DFT results

[r²SCAN] CsKLi2Se2 in P4mm: hole eff. mass (directional harmonic avg.) = 0.977 m_0
[r²SCAN] CrMn2Ru in No. 225, on the lattice of CrMn2Ni (remark: doubtful: a control may not isolate what it is meant to, or may not be quite as described; without LO-TO splitting): highest-frequency Γ mode without LO–TO splitting = 293 cm^-1
[HSE06] Ti2Pd3Ag in P4mm: DOS within ~0.2 eV of E_F = 0.309 states/eV per atom
[GW (G0W0 from r2SCAN)] CdMgSSe in No. 115: computed minimum direct energy gap = 3.116 eV
[HSE06] Cu3In2Ge in P6/mmm: DOS within ~0.2 eV of E_F = 0.325 states/eV per atom
[PBEsol] Ca3Cu2Ga in P4/mmm: formation enthalpy = -0.1 eV per atom
[PET-OMat-S (machine-learned potential)] Cu2NiPbO4 in No. 10 (remark: not the ground state): G_Hill = 44.25 GPa, Hill-averaged Young's modulus = 116.3 GPa, polycrystalline Poisson's ratio ν (Hill average) = 0.314, isotropic aggregate V_P = 4.835 km/s, isotropic aggregate V_S = 2.518 km/s, elastic-constant Debye temperature T_D = 351.5 K
[MACE-MPA-0 (machine-learned potential)] Pt2Au3 in No. 166, -2% biaxial strain in the (0001) plane: lowest Γ-point phonon frequency excluding acoustic modes (imaginary reported as negative) = 23.72 cm^-1
[PET-MAD-S 1.6 (machine-learned potential)] RuCuZn2 in No. 225: B_0 = 160 GPa
[PET-OMAD-S (machine-learned potential)] PtPdPb4 in P4/mmm: G_Hill = 15.78 GPa, Hill-averaged Young's modulus = 43.67 GPa, elastic stiffness constant C11 = 83.30 GPa, elastic stiffness constant C12 = 61.01 GPa, elastic stiffness constant C13 = 44.65 GPa, elastic stiffness constant C33 = 98.56 GPa
[HSE06] MoCu3 in No. 59: computed VBM–CBM gap = 0.0 eV
[LDA] Ti3Ru2Cu in No. 123 (remark: doubtful: it includes the strain energy of another functional's geometry): formation enthalpy = -0.5 eV per atom
[r²SCAN] PbSn3S4 in No. 65: V/N = 25 Å3/atom
[MACE-MPA-0 (machine-learned potential)] Co2Ge2Si in No. 164: G_Hill = 65.00 GPa, Hill-averaged Young's modulus = 174.0 GPa, elastic stiffness constant C11 = 262.2 GPa, elastic stiffness constant C12 = 133.5 GPa, elastic stiffness constant C13 = 136.7 GPa, elastic stiffness constant C33 = 281.0 GPa
[r²SCAN] Mg4Cu4As3P in No. 107: highest Γ-point phonon frequency of the simulation cell = 293.6 cm^-1, MgCuAs–MgCuP mixing energy (P4/nmm endmembers as reference) = 2.805 meV atom⁻¹
[PBEsol] Zr2TiFe3 in No. 166: net spin moment = 0.5 μ_B/atom
[r²SCAN] K2In2SiGe3O12 in No. 1: formation enthalpy = -2.1 eV per atom
[r²SCAN] BaMgAl3 in No. 119, +2% uniaxial strain along [100]: DOS within ~0.2 eV of E_F = 0.357 states/eV per atom, ΔE vs. the undeformed cell = 2.282 meV atom⁻¹, σ (uniaxial, tension positive) = 1.471 GPa
[LDA] Ba2ZnCu in P4/mmm, on the lattice of Ba2AuCu (remark: doubtful): average Fermi velocity = 3.827 10⁵ m/s
[MACE-MPA-0 (machine-learned potential)] CdHgZn2Se4 in P-42m, +4.5% shear strain between [110] and [001] (remark: without LO-TO splitting): highest-frequency Γ mode without LO–TO splitting = 186 cm^-1
[r²SCAN] BaIrPdO6 in P312, -2.4% biaxial strain in the (0001) plane, other dimensions held: net spin moment = 0.3 μ_B/atom
[GW (G0W0 from PBEsol)] TlCdBiCl6 in P312: computed VBM–CBM gap = 5.2 eV
[PBEsol] W6PtGa in Pm-3: formation enthalpy = 0.0 eV per atom
[MACE-MPA-0 (machine-learned potential)] TiGaB in No. 187, -0.5% biaxial strain in the (0001) plane: V/N = 12 Å3/atom